Calculated properties

Q: What does PBEsol give for random substitution of iridium by gallium in iridium (Fm-3m) (12.0 per 100 lattice sites)?
A: The root-mean-square displacement of atoms from their ideal lattice positions is 0.04 Å and the largest eigenvalue of the strain tensor relative to the volume-matched perfect crystal, in any cell, accurate to within 2 points is 0.2 %.

Task: estimate the PBEsol result for random substitution of aluminum by nickel in scandium trialuminide (Pm-3m) (12.0 per 100 lattice sites, or 16% of the Al sites).
Answer: root-mean-square displacement of atoms from their ideal lattice positions 0.13 Å and largest eigenvalue of the strain tensor relative to the volume-matched perfect crystal, in any cell, accurate to within 2 points 0.3 %

Q: What does PBEsol give for random substitution of rhodium by fluorine in rhodium aluminide (Pm-3m) (11.8 per 100 lattice sites, or 24% of the Rh sites) (remark: the lattice partly rebuilt itself on relaxing)?
A: The root-mean-square displacement of atoms from their ideal lattice positions is 0.47 Å and the largest eigenvalue of the strain tensor relative to the volume-matched perfect crystal, in any cell, accurate to within 2 points is 0.7 %.

Q: What does PBEsol give for randomly placed In atoms on Ta sites in Ta (Im-3m) (3.0 per 100 lattice sites)?
A: The root-mean-square displacement of atoms from their ideal lattice positions is 0.05 Å and the largest eigenvalue of the strain tensor relative to the volume-matched perfect crystal, in any cell, accurate to within 2 points is 0.2 %.